Relaxed structures from a DFT study of an extra O atom in amorphous TaC

They can include metastable forms, forms that only their symmetry keeps from distorting, and reference structures, such as a clean host or a free molecule. Many lattices were held, and may come from another functional. Learned potentials proposed many of the starting structures, and made any amorphous part.

A cell of the glass with one added O atom (56 C, 1 O and 56 Ta atoms), relaxed in r2SCAN:
113
Lattice="11.1527 -0.0634 0.2168 -0.0593 11.1274 -0.2813 0.2111 -0.2767 11.0504" pbc="T T T"
Ta 1.897 9.825 -0.056
C 3.295 5.97 0.32
Ta 9.827 6.526 0.317
Ta 2.438 3.192 0.35
C 10.949 8.507 0.378
Ta 5.302 2.365 0.577
Ta 10.935 0.679 0.685
Ta 8.078 1.409 0.724
Ta 7.865 4.225 0.679
Ta 4.196 8.044 0.793
Ta 5.868 10.479 0.958
C 0.518 2.7 1.154
Ta 5.104 5.251 1.192
Ta 9.022 9.425 1.31
C 2.69 5.215 1.403
C 2.217 8.234 1.533
C 9.896 4.647 1.628
Ta 7.096 7.374 1.617
C 0.942 10.88 1.618
C 3.502 2.126 1.811
C 6.371 1.278 2.148
Ta 0.77 4.842 2.243
C 9.293 0.496 2.32
Ta 0.203 8.073 2.29
C 7.027 5.233 2.405
C 9.167 7.478 2.394
C 5.045 7.165 2.475
C 7.14 9.399 2.461
Ta 9.857 2.609 2.738
Ta 1.618 1.713 2.755
Ta 2.473 9.982 2.854
Ta 3.598 3.954 3.103
Ta 6.841 3.182 3.205
Ta 8.903 5.52 3.311
Ta 2.953 7.117 3.288
Ta 4.565 1.124 3.361
Ta 10.491 10.791 3.425
Ta 7.547 0.151 3.648
Ta 5.352 9.098 3.609
C 0.811 6.514 3.679
C 1.609 3.602 3.833
Ta 5.853 6.025 4.105
Ta 8.298 8.441 4.246
C 2.609 0.679 4.302
C 11.005 1.582 4.303
C 8.847 3.488 4.33
C 4.921 2.915 4.491
C 3.182 8.879 4.483
C 3.766 5.71 4.72
C 5.655 -0.143 4.974
C 5.941 3.876 5.001
C 8.903 10.564 4.955
Ta 1.768 5.077 5.196
C 8.705 6.387 5.275
C 6.146 8.001 5.258
Ta 3.483 10.761 5.537
Ta 11.002 7.247 5.647
Ta 9.339 1.736 5.685
Ta 1.3 1.982 5.668
Ta 6.047 1.724 5.939
Ta 7.751 4.279 5.911
Ta 4.076 7.657 5.994
Ta 4.415 4.47 6.333
C 8.991 7.381 6.282
C 2.517 3.494 6.55
C 0.203 5.672 6.565
Ta 6.07 9.917 6.58
Ta 9.585 9.497 6.669
Ta 6.894 6.897 6.91
C 0.408 8.707 7.038
C 1.974 0.582 7.103
C 7.772 2.258 7.08
C 10.749 2.482 7.096
C 4.133 9.534 7.365
C 5.161 0.989 7.616
C 4.948 6.266 7.572
C 3.524 6.199 7.673
C 7.628 9.208 7.749
Ta 0.782 4.099 7.841
C 7.808 5.066 7.842
Ta 1.541 6.902 7.877
Ta 1.995 9.872 7.893
Ta 3.356 2.182 8.003
Ta 9.761 6.017 8.235
Ta 9.185 3.199 8.422
Ta 0.367 1.182 8.484
C 8.705 8.904 8.628
Ta 6.344 2.767 8.682
Ta 4.131 8.037 8.879
Ta 8.374 0.055 9.147
C 2.597 3.733 9.343
C 1.565 2.761 9.432
C 0.386 5.691 9.414
C 2.031 8.209 9.411
Ta 4.936 -0.011 9.483
Ta 4.249 4.986 9.45
C 8.819 7.602 9.465
Ta 10.732 9.121 9.484
C 1.047 10.846 9.579
Ta 7.27 5.72 9.752
Ta 6.722 8.578 9.781
C 9.709 1.693 9.943
C 6.688 1.15 9.999
C 9.229 4.704 10.049
O 3.865 1.523 10.191
C 5.521 6.825 10.235
C 6.034 3.959 10.453
C 4.582 9.514 10.546
C 9.343 10.391 10.587
Ta 10.839 3.371 10.799
C 8.303 7.512 10.841
C 7.898 10.204 10.828
Ta 1.695 6.708 10.858

A cell of the glass with one added O atom (56 C, 1 O and 56 Ta atoms), relaxed in r2SCAN:
113
Lattice="11.1527 -0.0634 0.2168 -0.0593 11.1274 -0.2813 0.2111 -0.2767 11.0504" pbc="T T T"
Ta 2.192 9.956 -0.089
Ta 2.601 3.302 0.361
C 3.313 5.81 0.381
Ta 9.838 6.438 0.448
C 10.845 8.39 0.424
Ta 7.992 3.934 0.499
Ta 5.284 2.232 0.645
Ta 11.11 0.683 0.716
Ta 8.046 1.055 0.745
Ta 4.229 7.859 0.761
Ta 5.701 10.358 1.078
C 0.634 2.724 1.182
Ta 5.201 5.12 1.308
Ta 9.098 9.392 1.327
C 2.235 8.262 1.468
C 9.943 4.545 1.638
C 2.866 5.238 1.623
Ta 7.123 7.365 1.626
C 1.109 10.939 1.569
C 3.578 2.178 1.93
C 6.421 1.178 2.191
C 9.39 0.398 2.329
Ta 0.847 4.842 2.296
Ta 0.202 8.028 2.35
C 7.106 5.149 2.366
C 5.105 7.08 2.502
C 9.163 7.402 2.453
C 7.185 9.336 2.463
Ta 9.887 2.542 2.718
Ta 1.67 1.737 2.781
Ta 2.55 9.946 2.832
Ta 6.904 3.092 3.176
Ta 3.685 3.939 3.249
Ta 8.916 5.41 3.29
Ta 3.012 7.058 3.287
Ta 4.633 1.052 3.383
Ta 10.602 10.698 3.46
Ta 7.607 0.055 3.659
Ta 5.407 9.01 3.671
C 0.846 6.537 3.777
C 1.662 3.641 3.892
Ta 5.959 5.999 4.163
C 2.664 0.629 4.306
C 11.084 1.536 4.319
C 8.868 3.38 4.302
Ta 8.431 8.356 4.269
C 4.998 2.814 4.548
C 3.239 8.841 4.457
C 3.836 5.693 4.747
C 5.649 10.898 4.771
C 6.03 3.766 4.971
C 8.982 10.516 4.955
Ta 1.812 5.157 5.245
C 8.46 6.249 5.257
C 6.117 7.914 5.349
Ta 3.52 10.68 5.516
Ta 1.473 2.045 5.661
Ta 10.945 7.334 5.737
Ta 9.534 1.613 5.782
Ta 7.794 4.159 5.941
Ta 6.131 1.624 6.003
Ta 4.012 7.604 5.994
Ta 4.555 4.419 6.312
C 8.927 7.182 6.292
C 2.632 3.542 6.58
C 0.194 5.689 6.587
Ta 6.111 9.739 6.621
Ta 6.818 6.683 6.945
Ta 9.632 9.941 6.885
C 10.963 2.627 7.009
C 2.156 0.643 7.137
C 7.847 2.276 7.056
C 0.334 8.778 7.086
C 4.133 9.496 7.349
C 4.777 6.237 7.584
C 3.359 6.213 7.687
C 5.543 1.036 7.931
Ta 0.964 4.11 7.855
Ta 1.448 6.971 7.92
C 7.778 9.36 7.853
Ta 2.016 9.892 7.885
C 9.739 0.649 8.024
C 7.793 4.877 7.974
Ta 3.616 2.165 8.06
Ta 9.746 5.921 8.254
Ta 0.572 1.248 8.47
Ta 9.277 3.041 8.514
Ta 7.613 0.565 8.709
Ta 6.448 3.091 8.655
C 8.796 8.881 8.719
Ta 4.067 8.006 8.872
C 2.769 3.739 9.302
C 1.761 2.771 9.434
C 0.465 5.669 9.414
C 8.771 7.536 9.439
Ta 4.348 5.043 9.503
C 1.974 8.294 9.468
Ta 4.841 -0.139 9.579
Ta 10.828 9.056 9.643
C 1.035 10.821 9.568
Ta 6.752 8.674 9.809
Ta 7.346 5.747 9.888
C 5.614 6.898 10
C 8.073 2.101 10.058
C 9.367 4.681 10.081
C 3.898 1.434 10.322
C 6.061 3.946 10.548
C 6.723 -0.17 10.583
C 4.51 9.328 10.584
O 9.61 10.433 10.687
Ta 11.135 3.516 10.836
Ta 1.684 6.73 10.882
C 8.36 7.567 10.86

A cell of the glass after its guest was taken out (56 C and 56 Ta atoms), relaxed in r2SCAN:
112
Lattice="11.1527 -0.0634 0.2168 -0.0593 11.1274 -0.2813 0.2111 -0.2767 11.0504" pbc="T T T"
Ta 1.923 9.765 -0.042
Ta 2.616 3.352 0.345
C 3.355 5.805 0.38
Ta 7.994 3.972 0.534
Ta 9.824 6.47 0.468
C 10.914 8.431 0.488
Ta 11.054 0.664 0.737
Ta 7.978 1.094 0.728
Ta 5.27 2.386 0.716
Ta 4.232 7.935 0.775
Ta 5.724 10.385 1.033
C 0.602 2.685 1.146
Ta 9.056 9.305 1.321
Ta 5.197 5.155 1.359
C 2.233 8.173 1.503
C 9.945 4.55 1.637
C 2.828 5.229 1.589
C 1.035 10.881 1.609
Ta 7.092 7.36 1.661
C 3.545 2.142 1.886
C 9.379 0.35 2.201
C 6.403 1.183 2.194
Ta 0.834 4.808 2.298
C 7.103 5.153 2.412
C 9.177 7.394 2.449
Ta 0.211 8.02 2.359
C 5.096 7.093 2.518
C 7.164 9.341 2.488
Ta 9.861 2.528 2.713
Ta 1.643 1.723 2.761
Ta 2.58 9.937 2.821
Ta 6.922 3.082 3.213
Ta 3.689 3.913 3.233
Ta 8.913 5.399 3.3
Ta 3.007 7.057 3.284
Ta 4.637 1.046 3.415
Ta 10.565 10.71 3.418
Ta 7.644 0.065 3.632
Ta 5.384 9.033 3.667
C 0.837 6.493 3.766
C 1.667 3.603 3.876
Ta 5.971 6.02 4.206
C 2.657 0.634 4.29
C 11.056 1.518 4.31
C 8.886 3.409 4.324
Ta 8.41 8.364 4.273
C 5.002 2.83 4.54
C 3.209 8.828 4.468
C 3.824 5.692 4.759
C 5.612 10.907 4.789
C 6.012 3.784 5.011
C 8.924 10.51 4.962
Ta 1.809 5.119 5.232
C 8.353 6.241 5.247
C 6.116 7.951 5.362
Ta 3.468 10.686 5.524
Ta 9.46 1.618 5.743
Ta 1.431 2.024 5.656
Ta 10.963 7.313 5.708
Ta 6.091 1.633 6.019
Ta 7.789 4.15 5.967
Ta 4.019 7.618 6.012
C 8.94 7.136 6.257
Ta 4.52 4.428 6.355
C 2.596 3.544 6.569
C 0.181 5.656 6.562
Ta 6.093 9.775 6.648
Ta 9.727 9.984 6.848
C 0.462 8.772 6.941
C 10.911 2.58 7.011
Ta 6.827 6.722 6.976
C 2.111 0.621 7.144
C 7.784 2.292 7.109
C 4.099 9.521 7.352
C 4.854 6.264 7.588
C 3.454 6.238 7.726
Ta 0.905 4.08 7.827
C 7.882 9.436 7.808
C 5.625 0.874 7.908
Ta 1.475 6.923 7.857
Ta 1.979 9.881 7.904
C 9.771 0.713 7.957
Ta 3.619 2.146 8.027
C 7.77 4.883 7.989
Ta 9.75 5.925 8.228
Ta 0.577 1.241 8.536
Ta 9.227 3.05 8.539
Ta 7.699 0.503 8.708
Ta 6.336 2.971 8.777
C 8.9 9.034 8.763
Ta 4.109 8.069 8.919
C 2.747 3.784 9.267
C 1.793 2.77 9.418
C 0.494 5.625 9.385
C 1.975 8.166 9.429
Ta 4.355 5.1 9.519
C 8.894 7.557 9.451
Ta 4.882 -0.138 9.62
Ta 10.888 8.688 9.571
C 0.854 10.717 9.566
Ta 6.955 8.709 9.759
Ta 7.364 5.789 9.906
C 4.403 1.869 10.037
C 5.643 7.006 9.989
C 8.018 2.105 10.091
C 9.353 4.695 10.09
C 6.784 -0.294 10.525
C 6.114 4.086 10.573
Ta 11.154 3.572 10.836
C 4.255 9.522 10.76
Ta 1.734 6.564 10.895
C 8.409 7.56 10.874

A cell of the glass after its guest was taken out (56 C and 56 Ta atoms), relaxed in r2SCAN:
112
Lattice="11.1527 -0.0634 0.2168 -0.0593 11.1274 -0.2813 0.2111 -0.2767 11.0504" pbc="T T T"
Ta 2.369 10.258 -0.204
Ta 1.38 7.203 -0.137
Ta 2.513 3.007 0.316
C 3.247 5.994 0.331
Ta 9.776 6.429 0.313
Ta 7.872 4.031 0.508
C 10.791 8.437 0.488
Ta 5.282 2.286 0.581
Ta 11.095 0.675 0.744
Ta 4.145 8.009 0.817
Ta 8.081 1.232 0.852
Ta 5.855 10.438 0.983
C 0.572 2.705 1.174
Ta 5.134 5.246 1.203
Ta 8.987 9.446 1.16
C 2.77 5.235 1.456
C 1.129 10.969 1.526
C 9.913 4.568 1.574
Ta 7.053 7.381 1.63
C 2.164 8.282 1.571
C 3.581 2.167 1.939
C 6.417 1.234 2.168
C 9.426 0.364 2.258
Ta 0.83 4.839 2.279
C 7.04 5.192 2.313
C 9.128 7.436 2.394
Ta 0.098 7.973 2.386
C 5.039 7.158 2.503
C 7.159 9.39 2.461
Ta 9.89 2.558 2.733
Ta 1.654 1.752 2.816
Ta 2.457 9.975 2.861
Ta 3.651 3.984 3.14
Ta 6.902 3.142 3.196
Ta 8.874 5.443 3.195
Ta 2.972 7.117 3.331
Ta 4.646 1.125 3.404
Ta 10.601 10.711 3.424
Ta 7.613 0.098 3.677
Ta 5.377 9.102 3.654
C 0.816 6.505 3.787
C 1.675 3.645 3.876
Ta 5.949 6.084 4.145
Ta 8.372 8.365 4.23
C 2.67 0.679 4.318
C 11.057 1.546 4.321
C 8.897 3.472 4.289
C 5.011 2.928 4.518
C 3.221 8.88 4.484
C 3.854 5.704 4.725
C 5.628 10.963 4.777
C 6.025 3.87 5.022
C 9.009 10.5 4.966
Ta 1.824 5.142 5.231
C 8.298 6.292 5.155
C 6.144 8.02 5.316
Ta 3.512 10.709 5.503
Ta 1.425 2.034 5.678
Ta 11.013 7.335 5.75
Ta 9.475 1.635 5.797
Ta 7.825 4.257 5.892
Ta 6.144 1.715 5.982
Ta 4.094 7.639 5.995
C 8.983 7.098 6.163
Ta 4.461 4.443 6.365
C 2.606 3.51 6.589
C 0.26 5.719 6.623
Ta 6.152 9.847 6.643
Ta 9.677 9.939 6.916
C 7.868 2.428 6.992
Ta 6.926 7.031 7.047
C 0.491 8.779 7.019
C 2.127 0.641 7.137
C 10.92 2.602 7.054
C 4.171 9.505 7.325
C 4.933 6.195 7.588
C 3.472 6.207 7.657
C 7.863 9.15 7.837
C 5.803 0.931 7.912
Ta 0.963 4.117 7.869
C 7.713 4.977 7.896
Ta 2.085 9.926 7.918
Ta 1.513 6.972 7.967
C 9.583 0.616 8.094
Ta 3.549 2.157 8.13
Ta 9.757 5.837 8.264
Ta 0.507 1.209 8.437
Ta 9.242 2.818 8.576
Ta 6.445 2.938 8.66
C 8.938 8.774 8.728
Ta 4.202 7.967 8.868
Ta 7.69 0.195 9.15
Ta 4.823 -0.214 9.407
C 1.678 2.682 9.399
C 2.651 3.717 9.397
Ta 4.254 5 9.475
C 0.479 5.635 9.489
C 8.886 7.422 9.485
C 2.125 8.356 9.504
Ta 10.973 8.849 9.589
C 0.902 10.773 9.558
Ta 7.259 5.704 9.784
Ta 6.774 8.581 9.795
C 9.259 4.587 10.019
C 7.667 2.032 10.194
C 5.535 6.792 10.287
C 3.725 1.138 10.371
C 5.927 3.952 10.497
C 4.714 9.376 10.532
C 7.837 10.254 10.727
Ta 11.079 3.555 10.805
C 8.305 7.411 10.842

A cell of the glass with one added O atom (56 C, 1 O and 56 Ta atoms), relaxed in r2SCAN:
113
Lattice="11.0923 0.0934 0.0204 0.0933 11.0498 0.0269 0.0204 0.0267 11.0192" pbc="T T T"
Ta 7.089 5.015 0.182
C 8.503 0.146 0.412
C 7.203 2.682 0.426
Ta 2.03 9.695 0.565
Ta 10.079 4.333 0.661
C 6.107 9.84 0.664
Ta 0.869 6.87 0.908
C 3.806 8.243 1.114
Ta 8.94 7.133 1.161
Ta 0.761 1.54 1.254
Ta 10.24 9.834 1.258
C 5.518 5.533 1.47
Ta 6.043 7.715 1.484
C 2.534 5.678 1.675
C 2.461 0.218 1.771
Ta 8.94 1.966 1.782
Ta 3.588 2.005 1.916
C 8.109 4.471 2.041
Ta 4.418 10.188 2.012
C 0.96 8.641 2.116
C 5.465 0.976 2.153
C 10.55 6.034 2.167
Ta 7.374 10.424 2.327
Ta 6.445 2.898 2.492
C 10.742 3.194 2.478
C 10.639 0.42 2.652
C 8.999 8.74 2.798
Ta 4.118 4.79 2.878
Ta 2.994 7.545 2.939
C 7.719 8.006 2.892
Ta 1.224 4.683 3.118
Ta 6.888 5.799 3.349
C 9.452 0.558 3.44
C 4.928 6.803 3.516
Ta 1.627 10.13 3.539
C 2.557 2.94 3.606
Ta 9.531 4.648 3.581
Ta 10.875 7.678 3.75
C 3.995 9.584 3.9
Ta 5.001 0.609 4.324
C 3.168 1.879 4.292
Ta 10.953 2.018 4.265
C 5.717 4.054 4.285
Ta 6.06 8.428 4.427
C 6.962 10.481 4.418
C 2.806 5.384 4.523
C 1.733 8.228 4.647
Ta 7.988 1.427 4.695
C 6.075 2.672 4.719
Ta 9.024 9.855 4.744
C 10.848 5.781 4.89
C 0.563 11.059 5.138
C 9.243 3.05 5.206
C 6.827 6.561 5.5
Ta 4.7 5.861 5.625
Ta 7.388 4.178 5.736
Ta 2.589 3.552 5.777
Ta 1.626 6.375 5.825
C 10.023 8.401 5.814
Ta 8.931 6.689 5.949
Ta 3.56 9.008 5.851
Ta 2.351 0.79 6.182
C 0.841 2.385 6.168
Ta 0.777 9.313 6.241
C 4.468 0.061 6.292
Ta 10.496 4.281 6.468
Ta 6.596 10.241 6.571
C 8.593 11.104 6.61
Ta 5.42 2.145 6.783
Ta 10.415 0.954 6.851
C 6.682 6.122 6.914
C 3.446 7.007 6.958
C 4.258 3.949 7.085
C 1.27 4.695 7.251
C 7.104 3.263 7.705
C 9.508 5.71 7.743
Ta 9.48 9.318 7.755
Ta 5.29 7.585 7.943
C 9.816 2.494 8.13
C 7.27 8.824 8.144
Ta 7.735 1.272 8.232
Ta 2.924 5.267 8.27
C 0.389 8.619 8.299
Ta 4.245 10.784 8.329
C 2.47 1.168 8.392
Ta 1.024 2.759 8.402
Ta 5.784 4.783 8.447
Ta 2.384 8.023 8.589
C 6.07 9.531 8.655
C 5.571 1.318 8.847
Ta 8.007 6.837 8.849
Ta 8.687 4.044 8.883
Ta 1.151 10.673 8.902
Ta 3.875 2.574 9.126
Ta 10.868 6.759 9.21
C 2.904 9.772 9.681
C 1.887 6.346 9.915
C 4.104 4.438 9.99
C 6.047 6.846 9.973
C 9.437 8.364 9.987
C 8.047 0.398 10.095
Ta 10.031 1.505 10.097
Ta 4.732 8.936 10.332
Ta 7.608 9.397 10.284
C 9.081 5.756 10.417
C 0.487 2.944 10.54
C 8.504 3.035 10.844
C 0.432 10.964 10.849
Ta 2.032 4.332 10.931
C 10.492 8.14 10.899
Ta 6.013 0.992 10.997
O 4.145 1.851 10.991
Ta 4.123 6.244 11.022

A cell of the glass with one added O atom (56 C, 1 O and 56 Ta atoms), relaxed in r2SCAN:
113
Lattice="11.2233 -0.0513 -0.0005 -0.0478 10.938 -0.0806 0.0015 -0.0796 11.1271" pbc="T T T"
Ta 1.545 2.795 0.05
C 8.518 1.934 0.129
C 1.712 9.244 0.082
C 0.432 1.118 0.299
Ta 7.252 3.982 0.264
C 8.778 9.128 0.339
C 5.811 0.323 0.392
C 4.805 8.479 0.418
Ta 0.753 5.657 0.512
C 10.893 10.839 0.565
Ta 4.446 1.989 0.738
Ta 10.898 8.668 0.792
Ta 3.696 4.919 0.912
Ta 6.159 6.846 1.123
C 8.016 8.134 1.058
C 11.097 3.611 1.169
Ta 2.907 7.831 1.437
Ta 1.908 0.059 1.57
Ta 7.213 1.273 1.579
C 7.899 5.432 1.662
C 2.863 2.889 1.872
C 5.998 2.947 1.875
Ta 10.341 1.645 1.964
C 2.058 5.883 2.248
Ta 5.022 9.953 2.163
Ta 9.686 4.512 2.408
Ta 8.382 9.777 2.519
C 4.799 6.154 2.559
C 3.351 1.745 2.655
Ta 1.372 3.934 2.767
C 2.962 9.625 2.796
C 10.297 8.588 2.875
Ta 8.576 7.035 2.973
Ta 6.304 4.629 3.171
C 6.669 0.156 3.322
C 0.736 0.997 3.299
Ta 0.381 7.009 3.318
C 9.432 2.809 3.562
Ta 5.298 1.971 3.748
Ta 3.333 5.76 4.015
Ta 5.848 7.517 4.017
Ta 10.877 10.297 4.139
Ta 2.628 0.353 4.209
C 10.055 5.785 4.167
C 7.901 8.537 4.292
Ta 8.266 1.202 4.429
C 4.557 4.076 4.45
C 6.957 3.01 4.595
C 7.269 5.881 4.699
Ta 3.071 8.624 4.688
C 1.624 3.847 4.824
Ta 11.093 2.351 4.88
Ta 8.616 4.152 5.111
C 1.742 6.924 5.07
Ta 5.938 10.392 5.123
C 1.291 9.885 5.428
C 4.535 7.012 5.528
C 7.176 8.643 5.482
C 9.979 0.637 5.586
C 4.591 3.208 5.555
Ta 8.863 6.984 5.835
C 4.032 10.51 5.943
C 1.816 3.142 5.994
Ta 5.639 5.141 6.009
Ta 0.356 5.318 5.956
O 9.876 8.788 6.123
C 7.415 0.479 6.5
Ta 0.56 8.113 6.464
Ta 3.526 1.748 6.588
Ta 6.448 2.404 6.627
C 10.237 3.623 6.652
C 9.59 5 6.954
Ta 3.062 6.897 7.031
Ta 0.015 -0.049 7.105
Ta 5.954 7.811 7.087
Ta 9.162 1.806 7.24
Ta 8.281 9.696 7.291
Ta 2.658 9.867 7.346
C 1.154 6.252 7.801
C 7.968 7.411 7.776
C 1.848 0.828 7.884
Ta 0.822 2.689 7.855
C 4.269 5.381 7.995
Ta 5.466 10.577 8.025
C 5.121 1.926 8.153
Ta 7.772 4.879 8.19
C 5.703 5.841 8.177
C 4.212 8.56 8.338
C 0.112 9.061 8.397
C 10.161 9.678 8.663
C 10.465 1.288 8.816
Ta 10.615 5.511 8.836
C 8.325 6.942 8.992
Ta 2.438 4.828 9.074
C 7.375 10.413 9.071
Ta 3.404 1.445 9.3
Ta 5.218 3.923 9.277
Ta 1.423 7.694 9.5
Ta 6.811 1.522 9.717
C 0.567 4.044 9.682
Ta 0.871 10.772 9.67
Ta 4.508 6.896 9.816
C 8.857 4.528 9.998
Ta 10.018 2.857 10.231
Ta 3.596 9.589 10.219
Ta 9.157 10.802 10.217
C 5.043 0.283 10.285
C 3.509 3.327 10.389
C 10.88 6.969 10.453
C 2.633 6.239 10.709
C 5.609 5.305 10.896
Ta 8.861 6.468 10.869
Ta 6.7 9.389 10.88
